## second transition state in the aqueous cleavage of the B-O bond of B(OH)2-OSi(OH)3 (a cluster model of borosilicate glass) by F⁻, 4 further explicit waters, etchant at 1 mol/L, associative path; at this point: B-O breaks
ωB97M-V/SMD//B3LYP-D4 results
WBI(B–O_leaving): 0.19
central B atomic charge (IAO): 0.97 e
net atomic charge of the leaving O from IAO population analysis: -1.01 e

## first transition state in the aqueous cleavage of the B-O bond of B(OH)2-OSi(OH)3 (a cluster model of borosilicate glass) by water, 1 further explicit water, in pure water, associative path; at this point: B-O forms
ωB97M-V/SMD//B3LYP-D4 results
WBI(B–O_leaving): 0.87
central B atomic charge (IAO): 0.92 e
net atomic charge of the leaving O from IAO population analysis: -0.90 e
Wiberg index of the developing B···O bond: 0.30

## intermediate in the aqueous cleavage of the B-O bond of B(OH)F-OSi(OH)3 (a cluster model of borosilicate glass) by two HF, 3 further explicit waters, etchant at 1 mol/L, its parts already together, associative path; at this point: adduct
ωB97M-V/SMD//B3LYP-D4 results
WBI(B–O_leaving): 0.81
central B atomic charge (IAO): 1.04 e
net atomic charge of the leaving O from IAO population analysis: -0.92 e

## first transition state in the aqueous cleavage of the B-O bond of B(OH)F-OSi(OH)3 (a cluster model of borosilicate glass) by F⁻ with NH4⁺, 3 further explicit waters, etchant at 1 mol/L, its parts already together, associative path; at this point: B-F forms
ωB97M-V/SMD//B3LYP-D4 results
WBI(B–O_leaving): 0.94
central B atomic charge (IAO): 0.99 e
net atomic charge of the leaving O from IAO population analysis: -0.88 e
Wiberg index of the developing B···F bond: 0.22